{"compound": "tetragonal Sb1 Sc4 Te3", "space_group": "I4/mmm", "system": "(100) surface plane, slab thickness = 11.6 Å", "method": "DFT-PBEsol", "density of states within about 0.2 eV of the Fermi level [states/eV per atom]": 0.641}
{"compound": "La6BiAs3Te2", "space_group": "P-1", "method": "DFT-r2SCAN", "density of states within about 0.4 eV of the Fermi level [states/eV per atom]": 0.379}
{"compound": "Hf3Rh2PdGaAl2", "space_group": "Amm2", "method": "r2SCAN+D3(BJ)-ATM+SOC", "density of states within about 0.2 eV of the Fermi level [states/eV per atom]": 0.421}
{"compound": "monoclinic Al5 As1 In1 N5", "space_group": "Cm", "method": "DFT-HSE06", "remark": "doubtful", "calculated band gap [eV]": 0.27}
{"compound": "monoclinic Al1 Fe6 Ga2", "space_group": "C2/m", "method": "DFT-r2SCAN", "volume [Å³ per atom]": 12.5}
{"compound": "cubic Cu4 Hf1 Ir1", "space_group": "F4̄3m", "system": "Ta dopant on a Hf site, 1-in-4 replacement", "method": "DFT-r2SCAN", "density of states within about 0.4 eV of the Fermi level [states/eV per atom]": 0.542}
{"compound": "orthorhombic Ge2 N8 Si1 Zr3", "space_group": "Imm2", "system": "Nb dopant on a Zr site (6-fold site), 1-in-6 replacement", "method": "DFT-HSE06", "substitution energy [eV]": 1.40}
{"compound": "triclinic Ca1 O5 Sr1 W1", "space_group": "P1", "method": "DFT-PBEsol", "static dielectric constant": 9.3}
{"compound": "trigonal O1 Pb2 Ti6", "space_group": "P3̄m1", "method": "DFT (LDA)", "calculated band gap [eV]": 0.00}
{"compound": "cubic C4 Co1 Nb3", "space_group": "Pm3̄m", "method": "PET-OMat-S (machine-learned potential)", "bulk modulus [GPa]": 283}
{"compound": "As1 In1", "system": "Ca dopant on an In site, 1-in-16 replacement", "method": "N12", "calculated gap between filled and empty levels [eV]": 0.000}
{"compound": "Fr2NbSeBr5", "space_group": "I4mm", "system": "(100) surface, 15.1 Å film", "method": "PET-MAD-S 1.6+D3(BJ) (machine-learned potential)", "surface energy [J/m²]": 0.26}
{"compound": "orthorhombic Mg1 O3 V1", "space_group": "Cmcm", "system": "(010) surface plane, slab thickness = 20.3 Å", "method": "r2SCAN+rVV10", "electron affinity [eV]": 3.74}
{"compound": "tetragonal Co1 Ir1 La1 P2", "space_group": "I4̄m2", "system": "As dopant on a P site, 10% As doping", "method": "vdW-DF-cx", "density of states within about 0.4 eV of the Fermi level [states/eV per atom]": 0.691}
{"compound": "V2MnPd8", "system": "(100) film, about 13 Å thick (on the ordered crystal's own axes)", "method": "DFT-r2SCAN", "remark": "doubtful", "work function [eV]": 4.08}
{"compound": "orthorhombic Cu4 Si3 Sr2 Zn1", "space_group": "C222", "method": "DFT-r2SCAN", "density of states within about 0.4 eV of the Fermi level [states/eV per atom]": 0.378}
{"compound": "rhombohedral Fe2 Sb3", "space_group": "R3̄c", "system": "(101̄1) surface plane, slab thickness = 10.4 Å", "method": "PET-OMat-S (machine-learned potential)", "surface energy [J/m²]": 0.98}
{"compound": "trigonal As1 Lu1 Pd1", "space_group": "P31m", "system": "neutral H at an interstitial site, 27-atom supercell, elemental reference states", "method": "DFT-HSE06", "remark": "doubtful: it includes the strain energy of another functional's geometry", "formation energy [eV]": 1.21}
{"compound": "hexagonal La1 Nb1 Si3", "space_group": "P6₃/mmc", "system": "(112̄0) surface plane, slab thickness = 9.3 Å", "method": "PET-MAD-S 1.6 (machine-learned potential)", "surface energy [J/m²]": 1.63}
{"compound": "Sn3Pt2S10", "space_group": "C2/m", "system": "sheet, 2 layers", "method": "DFT (LDA)", "remark": "doubtful", "electron effective mass [electron masses]": 0.90}
{"compound": "Pb5Se2Te3", "space_group": "Immm", "method": "DFT-PBEsol", "volume [Å³ per atom]": 31.4}
{"compound": "cubic Ba4 O12 Sn3 Sr1", "space_group": "Im3̄m", "system": "neutral interstitial Ba, 40-site supercell", "method": "DFT-r2SCAN", "largest shift of a host atom [Å]": 0.662}
{"compound": "rhombohedral Ag1 Mg4 Pt2", "space_group": "R3̄m", "system": "neutral interstitial Ag, 28-site supercell", "method": "TM", "density of states within about 0.4 eV of the Fermi level [states/eV per atom]": 0.342}
{"compound": "tetragonal Ru1 V5 W4", "space_group": "P4/mmm", "system": "(101) surface plane, slab thickness = 8.9 Å", "method": "DFT-r2SCAN", "density of states within about 0.2 eV of the Fermi level [states/eV per atom]": 0.903}